Calculations on Al_Os–V_Os defect complex in OsAl (#221) with RPBE + transition-state theory with r²SCAN vibrations (remark: the same calculation in r2SCAN missed its lab check on diffusion in compounds; uses lower magnetic states in which it wasn't relaxed) yield a log10 D$_{d}$ (D$_{d}$ in cm²/s, diffusivity of the defect itself, T = 300 °C) of -24.8.

With PBE0-D3(BJ), we obtain for gaseous Rh(acac)3 (acac: acetylacetonate) an electric dipole moment of 0.03 D, an E$_{HOMO}$ of -6.10 eV, a computed E$_{LUMO}$ − E$_{HOMO}$ of 5.16 eV, a ZPVE of 898.0 kJ mol⁻¹ and a standard entropy S° at 298 K of 684 J/(mol K).

With HSE06, we obtain for a gold substitutional on hafnium in monoclinic HfO$_{2}$ (spin-polarized, total moment 0 μB at charge state -3 and 1 μB at charge state -4) (remark: it has rearranged away from the named sites; one charge is never the lowest (negative U)) an ε(3-/4-) − E$_{v}$ of 5.49 eV and an E$_{c}$ − ε(3-/4-) of 0.23 eV.

Calculations on S at the Σ9 symmetric tilt boundary with GB plane (114) and tilt axis [1-10] in bcc Mo (A = 0.84 nm² per solute) with RPBE (remark: only its sign in r2SCAN was checked against measurements) yield a Rice-Wang change in cleavage work per impurity atom (negative when embrittling), impurity left in place on cleavage of -1.50 eV.

With r²SCAN with semicore states, we obtain for a Zn atom (bonded to 4 O at 1.90 to 2.06 Å) in amorphous InGaZnO4 of low density (4.75 g/cm³) (defect-free, quenched sample 4) (remark: such values missed their lab check; a learned potential made the glass) an electric quadrupole interaction constant C_Q(⁶⁷Zn) of 36.5 MHz.

Calculations on the Tc + Pb system (two neutral atoms in free space) (lowest-energy state found, zero impact parameter, as a function of c.m. collision energy) with scalar-relativistic PBE0 (remark: not checked against measurements; lacks spin-orbit coupling, which matters here) yield a distance of closest approach r$_{0}$ at E = 1 eV of 2.054 Å, a distance of closest approach r$_{0}$ at E = 3 eV of 1.964 Å, a distance of closest approach r$_{0}$ at E = 10 eV of 1.785 Å, a distance of closest approach r$_{0}$ at E = 30 eV of 1.551 Å and a distance of closest approach r$_{0}$ at E = 100 eV of 1.257 Å.

With HSE06, we obtain for Ru on Ga's site in zinc-blende GaAs (F-43m) (remark: spin-orbit coupling matters here, and is left out; less sure for a partly filled d or f shell) an ε(1+/0) − E$_{v}$ of 0.59 eV and an E$_{c}$ − ε(1+/0) of 0.77 eV.

With rev-vdW-DF2//r²SCAN+rVV10, we obtain for the reaction [C5H9O2]* + MoO2Cl2 → Cl* + [C5H9O2]MoO2Cl* at a full inhibitor layer of pivalic acid (bound by tBuCOOH → C5H9O2* + ½ H2; 3.9 per nm²) on bare TiN(100) (1.78 nm² cell) (remark: not checked against measurements; from a constrained structure, not a true saddle; its electronic state is in doubt; the adsorbed precursor is ionized, so this holds only at about one per cell; the reference layer relaxed to a lower form) an activation energy from the adsorbed state of 3.66 eV.

Calculations on SiH(CH$_{3}$)$_{3}$* dissociation into SiH(CH$_{3}$)$_{2}$* and CH$_{3}$* on Si-precovered Ru(0001) (11.8 Si/nm²) (surface cell area 1.02 nm²) with r²SCAN+rVV10//rev-vdW-DF2 (remark: the same calculation in rev-vdW-DF2 missed its lab check on clean surfaces' barriers; the barrier may be too high, as the path starts above the reactants' lowest state; counts from the reactant's rearranged layer; the top may be too high, as its layer is in a higher form than the reactant's) yield a transition-state energy referenced to the vapor-phase reactant of 0.79 eV.

Calculations on the reaction Ru(chd)(CO)2* + H2 → Ru(chd)(CO)2(H2) (which leaves the surface) on amorphous SiO2 with 4.1 OH per nm², carrying the product of Ru(chd)(CO)3 → Ru(chd)(CO)2* + CO (1.45 nm² cell, gas at 10 Pa) with transition-state theory on ωB97M-V//r²SCAN+rVV10 (remark: not checked against measurements; a higher saddle may lie on the way; one patch of a glass that a learned potential made; the precursor's own reaction is doubtful; the slab has a lower form) yield an Arrhenius E$_{a}$ of the reaction from the adsorbed state at 250 °C of 0.22 eV, a common logarithm of the forward reaction rate coefficient (per second, from the adsorbed state) at 250 °C of 9.5, a common logarithm of the rate coefficient for the reverse process (per second) at 250 °C of 9.3 and a log10 of the reaction probability at 250 °C of -3.0.

With HSE06, we obtain for a defect pair of an arsenic substitutional and a lattice vacancy in diamond cubic Si (charge 0, spin 1/2, about Cs symmetry, nucleus: Si with 3 Si at 2.36 to 2.49 Å, 3.66 Å from the atom with the most spin, mean of 2 alike) (remark: the isotropic part lacks core polarization) a weakest principal silicon-29 hyperfine coupling of -25.1 MHz, a ²⁹Si principal hyperfine coupling constant (intermediate in magnitude) of -26.7 MHz and a ²⁹Si HF tensor principal value A$_{ii}$ (largest in magnitude) of -31.5 MHz.

With HSE06, we obtain for Ca$_{6}$Ag$_{16}$N (#229) (at the r2SCAN equilibrium geometry) a ⟨v$_{F}$⟩ of 6.54 ×10⁵ m/s.